First-principles data

When Cr₂AlNbSe₆ in R3 (+1.5% biaxial strain parallel to (0001)) is calculated with DFT-HSE06, the largest local spin magnetic moment μ_spin is 3.056 μ_B.

When Al₃N₂P in Imm2 is calculated with SevenNet-0 (machine-learned potential), the E_form is -0.94 eV/atom.